Computed values

Nb₈CuSi₂S₁₆F₆ (R3m, No. 160) | vdW-DF3-opt2 | energy per unit area required to peel a layer from the bulk: 8.3 meV/Å^2